PBEsol run on CsKMoOF5 [Imm2] finished: formation energy from the elements = -2.66 eV per atom
optPBE-vdW run on GeS2 [Fdd2], (010) surface, 9.4 Å film (remark: doubtful: it includes the strain energy of another functional's geometry) finished: E_surf = 0.36 J/m²
r²SCAN+rVV10 run on A15 V₃Ir [Pm3̄n], substitutional Rh on the Ir site, 1 in 8 finished: substitution energy E_sub = 0.77 eV
PBEsol run on Sc₄PdIn₃, film, in (110) orientation,, about 9 Å thick (on the ordered crystal's own axes) finished: unit-cell parameter a = 4.648 Å, b lattice parameter = 15.28 Å, average nearest-neighbor distance = 2.929 Å, out-of-plane distance between the outermost atoms = 7.051 Å